DFT results

MS-B86bl gives Ni3CuAl2 in Cmmm a theoretical electronic band gap of 0.0 eV.
r2SCAN gives N_O (next to 3 Sc) in BaSc2O4 in Cmcm (1 in 24) a unit cell dimension a of 3.256 angstrom, a b-axis lattice constant of 10.69 angstrom, a cell length c of 10.90 angstrom, a mean dopant-site bond length (CN = 3) of 2.166 angstrom and a relative change in volume per atom of 0.469 %.
LDA predicts that TaNO in I4_1md has a theoretical electronic band gap of 1.5 eV. Experiment gives TaNO (P21/c) a band gap of 2.5 eV (approximate value).
r2SCAN gives MoCoP in Pnma a theoretical electronic band gap of 0.0 eV.
HISS predicts that Ca2Ir5B4 in Fmmm has an average DOS within approximately ±0.4 eV of the Fermi level of 0.226 states/eV per atom.
BEEF-vdW gives neutral Sc_i in Ca2ScPt7P3 in I-4m2 (26-atom cell) an average DOS within approximately ±0.4 eV of the Fermi level of 0.344 states/eV per atom.
GAM gives the Ti4Ta4W3(1 1 0) surface in C2/m (13.4 Å film) an E_vac − EF of 4.2 eV.
r2SCAN+rVV10 predicts that a sheet of Sn3Pt2S10 in C2/m (1 layer) (remark: doubtful) has an electron effective mass of 0.95 m_e.
PBEsol+DMFT gives Y2FeGa6 in Fm-3m (remark: doubtful: differences from other cells or methods may come from unequal k-meshes, smearings or other settings) a quasiparticle mass enhancement of 1.720.
HSE06 gives a neutral Ge-on-Pd antisite in Zr2PdGe2 in P4/mbm (30-atom cell, from the pure elements) (remark: doubtful: it includes the strain energy of another functional's geometry) a defect formation enthalpy ΔHf of 2.4 eV.
r2SCAN predicts that neutral Zr_Pd in ZrIrPdAl in F-43m (32-atom cell) has an average DOS within approximately ±0.4 eV of the Fermi level of 0.579 states/eV per atom.
r2SCAN+D3(BJ)-ATM gives Pt5PdSe12 in C2/m an average DOS within approximately ±0.4 eV of the Fermi level of 0.166 states/eV per atom.
PET-OMat-S (machine-learned potential) gives Sn3GeSi9C in Cm a volume of 21 Å³ per atom.
PBEsol+DMFT predicts that Cu_Pd (site 3 of 3) in Fe3Co4Pd3 in P3m1 (11.1% Cu) has a largest paramagnetic-state d-shell local moment at long times of 2.113 μ_B and a maximum equal-time d-shell moment of 2.562 μ_B.
LDA predicts that Pb_Sb in Rh4Zn3Sb in I4/mmm (1 in 4) has an average DOS within approximately ±0.4 eV of the Fermi level of 0.278 states/eV per atom.
LDA predicts that Al_Ge in Ti5Ge3 in P6_3/mcm (1 in 12) has an average DOS within approximately ±0.4 eV of the Fermi level of 0.765 states/eV per atom.
r2SCAN gives a neutral Ge interstitial in CaPt4Ge2 in P42/mnm (28-atom cell) a maximum atomic displacement in the host lattice of 1.827 angstrom.
r2SCAN predicts that a (110)-oriented slab of Zr2MnRh (about 11 Å thick, with Fe for the outermost Mn) has a theoretical electronic band gap of 0.0 eV.
HSE06 gives As_Sn in Mo6SnSe8 in R-3 (1 in 4) (remark: doubtful: the cells may differ in a second way, such as a distortion that only some of them made, so their differences needn't come from the stated change) an average DOS within approximately ±0.4 eV of the Fermi level of 0.244 states/eV per atom.
BEEF-vdW predicts that neutral V_S (site 6 of 7) in Nb2Sn2S7Se in P3m1 (36-atom cell) has an average DOS within approximately ±0.4 eV of the Fermi level of 0.327 states/eV per atom.
LDA gives a neutral Mg-on-Ga antisite in MgGaAlO4 in Cm (28-atom cell) a total spin moment ms of the cell of 0.995 μ_B and a maximum spin magnetic moment on a single atom of 0.197 μ_B.
SOGGA gives the SrNiO3(10-10) surface in P6_3mc (13.9 Å film) a conduction band minimum below the vacuum level of 2.9 eV.
PBEsol predicts that V substituting for Zr in K2Ag2ZrTe4 in C222 (1 in 4) has a total spin moment ms of the cell of 1 μ_B and a maximum spin magnetic moment on a single atom of 1.112 μ_B.
HSE06 gives Nb2Mn3Si in P6_3/mmc a net magnetization of 1.5 μ_B/atom.
rMS-RPBEl gives Ta8AgAu3 in P1 (remark: doubtful: it includes the strain energy of another functional's geometry) an energy of mixing ΔE_mix (reference states: Ta2Au and Ta2Ag, both in space group C2/m) of -0.698 meV per atom.
PBEsol+U+D3(BJ) predicts that Rb4Cu3AuO8 in Cm (remark: doubtful: it includes the strain energy of another functional's geometry) has an energy of mixing ΔE_mix (reference states: RbCuO2 and RbAuO2, both in space group Cmcm) of 5.422 meV per atom.
r2SCAN gives Ge_Al (next to 2 P and 2 Sb) in Al3P2Sb in I-4m2 (1 in 15) a unit cell dimension a of 4.049 angstrom, a cell length c of 17.08 angstrom, a mean dopant-site bond length (CN = 4) of 2.579 angstrom and a relative change in volume per atom of 0.486 %.
PBEsol predicts that neutral V_Zr (next to 12 Co and 4 Zr) in Zr3NbCo8 in Cm (36-atom cell) (remark: doubtful: the average over energy may be far from the value at the Fermi level itself, and can even change the other way) has an average DOS within approximately ±0.4 eV of the Fermi level of 1.334 states/eV per atom.
r2SCAN+D3(BJ) predicts that neutral V_Sn in PdSnSe4 in C2/m (36-atom cell, from the pure elements) has a defect formation enthalpy ΔHf of 3.3 eV.
HISS gives the (10-10) surface of EuCdSn in P63mc (8.5 Å film) (remark: doubtful) an average DOS within approximately ±0.2 eV of the Fermi level of 0.364 states/eV per atom.
r2SCAN predicts that In6Al5GeP10Sb2 in Cm (far pair) has a d_min(Ge–Ge) of 7.539 angstrom.
r2SCAN gives Lu6In2O in Fm-3m a calculated density of 10.32 g/cm^3, a mean nearest-neighbor separation of 2.565 angstrom, a unit cell dimension a of 9.411 angstrom and an avg. NN distance (Lu) of 2.348 angstrom.